Simulation summary

Pbca HfO2(011) on I-42d CuAlS2(101) | r2SCAN+rVV10 with HSE06 band edges | valence band step from CuAlS₂ to HfO₂ -3.44 eV | conduction band step from CuAlS₂ to HfO₂ -0.562 eV
WC (101̄0) with a ScSb (100) overlayer | r2SCAN+rVV10 | W_sep 2.04 J/m² | closest atomic contact across the interface 2.38 Å | work function difference (ScSb minus WC) -1.15 eV
a-Ta₀.₈Ti₀.₂O₂.₄/4H-SiC insulator-semiconductor interface | r²SCAN (remark: a learned potential made the glass) | ρ (insulator) 6.13 g/cc | ε∞ of the gate dielectric 3.99
NiTiO₃ (101̄1) with a Mo₅Si₃ (100) overlayer | r2SCAN+rVV10 | closest atomic contact across the interface 1.75 Å | interface dipole potential 0.407 eV
Ir (110) with a Pd₃S (001) overlayer, fit 3 | r2SCAN+rVV10 | W_sep 3.74 J/m² | closest atomic contact across the interface 2.32 Å | work function difference (Pd₃S minus Ir) -0.104 eV
Y₂Si₂O₇ (110) covered by NaBr (100) | r2SCAN+rVV10 with HSE06 band edges | valence band step from Y₂Si₂O₇ to NaBr 0.646 eV | conduction band step from Y₂Si₂O₇ to NaBr -0.634 eV
ScGe₂ (010) with a PtGe (001) overlayer | r2SCAN+rVV10 | W_sep 2.25 J/m² | closest atomic contact across the interface 2.40 Å | work function difference (PtGe minus ScGe₂) -0.349 eV
AuW in contact with a-SiO₂ | r2SCAN with HSE06 band edges (remark: a learned potential made the glass; doubtful) | EF − Ev at the interface 4.89 eV
vertical WSe₂/W₀.₇₅Mo₀.₂₅Se₂ heterostructure of monolayers | r2SCAN+rVV10 | binding energy between the layers 17.5 meV Å⁻² | interlayer distance d 3.55 Å | interface dipole energy -0.0222 eV
zircon-type YVO₄ (110)–Bi (0001) interface | r2SCAN+rVV10 with HSE06 band edges | Ec − EF at the interface 0.389 eV
NiO (100) covered by InN (112̄0) | r2SCAN+rVV10 with HSE06 band edges | valence band step from NiO to InN 0.303 eV | conduction band step from NiO to InN -3.64 eV
Pnnm PtGe2(010) on R-3m LaCuO2(01-12) | r2SCAN+rVV10 | closest atomic contact across the interface 1.94 Å | interface dipole potential 1.84 eV
I41/amd Zr9S2(110) on P-6m2 WC(10-10) | r2SCAN+rVV10 | W_sep 4.56 J/m² | closest atomic contact across the interface 2.23 Å | work function difference (Zr₉S₂ minus WC) -1.95 eV
vertical ZrS₂/MoTe₂ heterostructure of monolayers | HSE06 with r2SCAN's spin-orbit shift (remark: unreliable, as it has next to no gap) | theoretical bandgap of MoTe₂ 1.37 eV | theoretical bandgap of ZrS₂ 1.98 eV
amorphous SiO2/HfO2 with an oxide layer of 75% La and 25% Ga | r²SCAN (remark: a learned potential made the glass) | thickness increase 2.72 Å | energy per cation with respect to the bulk crystalline oxide -0.411 eV
zircon-type HfSiO₄ (100)–Rh (111) interface | r2SCAN+rVV10 with HSE06 band edges | Ec − EF at the interface 3.34 eV